DFT results

According to r2SCAN with HSE06 band edges, Sn substituting for Bi (SnBi) in β-Bi₂O₃ (growth conditions giving the lowest defect formation energy) (remark: further charges may be stable) has a defect formation enthalpy with the Fermi energy at midgap of 0.78 eV.
According to r2SCAN+rVV10 with HSE06 band edges, an I antisite on the Te site (ITe) in BiTeI [P2₁/m] (in equilibrium with the host's decomposition products) has a defect formation enthalpy with the Fermi energy at midgap of 0.25 eV.